According to r2SCAN+rVV10, Na2TeI6 [P312] has a net magnetization of 0.00 Bohr magnetons per atom.

At the r2SCAN+rVV10 level, Ta₂VBi [I4/mcm] shows a net magnetization of 0.00 Bohr magnetons per atom.

At the r2SCAN level, Sc₄FeSi [I422] shows a net magnetization of 0.05 Bohr magnetons per atom.

According to r2SCAN+rVV10, Ga(CO₃)F [Pna2₁] has a net magnetization of 0.00 Bohr magnetons per atom.

At the r2SCAN level, C11b NbSi2 [I4/mmm] shows a net magnetization of 0.00 Bohr magnetons per atom.

According to r2SCAN, Ba₂SmMgN₃ [P2₁/m] (remark: 4f moments left out) has a net magnetization of 0.00 Bohr magnetons per atom.

According to r2SCAN+rVV10, Ti₂WO₇ [P-1] has a net magnetization of 0.00 Bohr magnetons per atom.

At the r2SCAN level, Zr₃Mn₂GaN [Fd-3m] shows a net magnetization of 0.00 Bohr magnetons per atom.

At the r2SCAN level, vaterite LuBO₃ [C2/c] shows a net magnetization of 0.00 Bohr magnetons per atom.

According to r2SCAN+rVV10, MgCoSb6 [C2/m] has a net magnetization of 0.00 Bohr magnetons per atom.

At the r2SCAN+rVV10 level, YCF₇ [P-3] shows a net magnetization of 0.00 Bohr magnetons per atom.

According to r2SCAN+rVV10, BaAgSb [I4₁md] has a net magnetization of 0.00 Bohr magnetons per atom.

At the r2SCAN level, AlClF4 [P21/c] shows a net magnetization of 0.00 Bohr magnetons per atom.

According to r2SCAN+rVV10, Cs₈AuTl₃In₅Ga₃ [R3c] has a net magnetization of 0.00 Bohr magnetons per atom.

At the HSE06 level, NaBC₂O₆ [I-42d] shows a net magnetization of 0.00 Bohr magnetons per atom.

According to r2SCAN, IrTaO₄ [Cmmm] has a net magnetization of 0.00 Bohr magnetons per atom.

At the r2SCAN+U level, Ni₆GeO₈ [Fm-3m] shows a net magnetization of 0.00 Bohr magnetons per atom.

According to r2SCAN, RhRu₂O₆ [C2/m] has a net magnetization of 0.00 Bohr magnetons per atom.

According to r2SCAN, Ba3Cu2Ga [P63/mmc] (remark: the magnetic order is undecided) has a net magnetization of 0.00 Bohr magnetons per atom.

According to r2SCAN, In₂NbO₃ [P2] has a net magnetization of 0.00 Bohr magnetons per atom.

At the r2SCAN level, Y3Rh2Sb3 [R3m] shows a net magnetization of 0.00 Bohr magnetons per atom.

At the r2SCAN level, Mg₃Fe₂H₁₄ [P-4] shows a net magnetization of 0.00 Bohr magnetons per atom.

According to r2SCAN+rVV10, Sc(AsF6)F2 [R-3m] has a net magnetization of 0.00 Bohr magnetons per atom.

At the r2SCAN+rVV10 level, Ag₂TaSbO₆ [R-3] shows a net magnetization of 0.00 Bohr magnetons per atom.

At the r2SCAN level, Al₂IrO₆ [C2] shows a net magnetization of 0.00 Bohr magnetons per atom.

According to r2SCAN, ZrAg3Si [I4mm] has a net magnetization of 0.00 Bohr magnetons per atom.

At the r2SCAN level, BaGeO3 [P63/mmc] shows a net magnetization of 0.00 Bohr magnetons per atom.

At the r2SCAN level, La₅PtGa₃P [Imm2] (remark: the magnetic order is undecided) shows a net magnetization of 0.08 Bohr magnetons per atom.

At the r2SCAN+rVV10 level, Ca₅Bi₆NiO₁₂Cl₆ [Pm] shows a net magnetization of 0.00 Bohr magnetons per atom.

According to r2SCAN, Sr₃La₂As₄ [P2₁/c] has a net magnetization of 0.00 Bohr magnetons per atom.

According to r2SCAN+U, CoWO₃(BO₃) [P-3] has a net magnetization of 0.00 Bohr magnetons per atom.

According to r2SCAN+rVV10, RhSb [Pnma] has a net magnetization of 0.00 Bohr magnetons per atom.